HfSnS4 (space group P2/m) | HSE06+D3(BJ) | calculated band gap: 0.86 eV
ZrMoZn4 (space group F-43m), -0.5% biaxial strain in the (111) plane | PBEsol | calculated band gap: 0.00 eV
Fr2LuAgBr6 (space group Fm-3m), +0.75% uniaxial strain along [110] | HSE06 | calculated band gap: 4.25 eV
1T-PtS₂, (10-10)-plane biaxial strain: +3% | HISS | calculated band gap: 1.72 eV; vs measured: unstrained PtS2 (P-3m1): band gap = 0.95 eV (layer-type structure)